Computed values

- Ca₂MgS₃ in P3̄m1: DFT-PBEsol hole effective mass (harmonic mean over directions) 0.499 m_e, G_Hill 42.46 GPa, E_Hill 105.1 GPa, C11 119.1 GPa, C12 38.65 GPa
- Ba₂Bi₂O₂Se₃ in C2/m: DFT-PBEsol (remark: doubtful) hole effective mass (harmonic mean over directions) 0.556 m_e
- Ba₂SnI₆ in C2/m: r2SCAN+rVV10 (remark: doubtful) hole effective mass (harmonic mean over directions) 1.390 m_e
- ordered In₀.₂₅Ga₀.₅Al₀.₂₅Sb₀.₅As₀.₅ in Amm2: hybrid DFT (HSE06) hole effective mass (harmonic mean over directions) 0.127 m_e, enthalpy of mixing ΔH_mix from the Amm2 end members InGa₂AlSb₄ and InGa₂AlAs₄ 33.35 meV/atom
- ZrRuIrAl in F4̄3m: DFT (r2SCAN) (remark: doubtful: the gap is so narrow that the bands may be inverted) hole effective mass (harmonic mean over directions) 0.106 m_e
- Li₁₂BiSb₃ in Pm3̄m: DFT-PBEsol hole effective mass (harmonic mean over directions) 0.257 m_e, G_Hill 26.31 GPa, E_Hill 62.23 GPa, maximum zone-centre phonon frequency ω_max of the modelled cell 389.1 cm-1, enthalpy of mixing ΔH_mix from the Fm3̄m end members Li₃Sb and Li₃Bi 1.162 meV/atom, Hill-averaged Poisson ratio 0.183
- Rb2ZnSnTe4 in I-42m: DFT (LDA) hole effective mass (harmonic mean over directions) 0.627 m_e, G_Hill 12.88 GPa, E_Hill 32.55 GPa, C11 38.38 GPa, C12 15.22 GPa
- ordered LiZn₀.₅Cd₀.₅InSe₃ in P1: sX-LDA hole effective mass (harmonic mean over directions) 0.499 m_e, enthalpy of mixing ΔH_mix from the Cm end members LiCdInSe₃ and LiZnInSe₃ 1.323 meV/atom
- Cs4RbCuO2S in P4/mmm: r2SCAN+D4 (remark: doubtful) hole effective mass (harmonic mean over directions) 2.385 m_e
- Cs₄AuHCl₂ in P2/m: LAK (remark: doubtful) hole effective mass (harmonic mean over directions) 4.723 m_e
- In5Al2P7 in R3m: DFT-PBEsol hole effective mass (harmonic mean over directions) 0.203 m_e, G_Hill 35.21 GPa, E_Hill 90.78 GPa, C11 125.5 GPa, C12 48.20 GPa
- Bi₆WO₁₂ in R3̄: DFT (r2SCAN) hole effective mass (harmonic mean over directions) 1.054 m_e